Computed values

SevenNet-0+D3(BJ) (machine-learned potential) predicts that BiSb3SeTe5 (Cm) has a bulk modulus of 43 GPa.
DFT-LDA predicts that ordered PdSe1.5S0.5 (P21) (+1% uniaxial strain along [010]) (remark: doubtful) has a density of states within about 0.4 eV of the Fermi level of 0.274 states/eV per atom.
DFT (PBEsol) predicts that FeCoPd (Imm2) has an energy of formation of 0.1 eV per atom.
PBE+D3(BJ) predicts that ordered W0.5Mo0.5S2 (P-6m2) has a static permittivity of 12.
PET-OMat-S+D3(BJ) (machine-learned potential) predicts that InGaZnO4 (R3m) (+0.8% biaxial strain in the (0001) plane) has an energy relative to the unstrained cell of 1.155 meV/atom and a mean in-plane stress, positive in tension of 1.938 GPa.
DFT (PBEsol) gives MgZn2O3 (Imm2) (+1.6% biaxial strain in the (001) plane) a longest distance from Mg to its first shell of neighbours of 1.975 Å.
DFT (PBEsol) predicts that La2Sc2SnSi (I4mm) (+0.5% biaxial strain in the (001) plane) has a lattice constant a of 4.420 Å, a lattice constant c of 16.26 Å, a density of 5.379 g/cm³, a mean distance to the nearest neighbour of 3.016 Å, a shortest distance from Sn to its first shell of neighbours of 3.048 Å and a longest distance from Sn to its first shell of neighbours of 3.360 Å.
revTPSS gives a 2D sheet of ordered Hf0.5Ti0.5SSe (+1.6% biaxial strain in its plane) an ionization potential of 5.8 eV.